formula; system; functional; remark; ²⁹Si isotropic hf coupling (A_xx + A_yy + A_zz)/3 [MHz]; anisotropic HF interaction constant b for ²⁹Si (defined by A∥ = a + 2b) [MHz]
Si; substitutional magnesium, charge +1, spin 3/2, about Td symmetry, nucleus: Si with 4 Si at 2.35 to 2.36 Å, 7.73 Å from the atom with the most spin, mean of 12 alike; DD-PBE0 on HSE06 geometries; the isotropic part lacks core polarization; -1.51; -0.80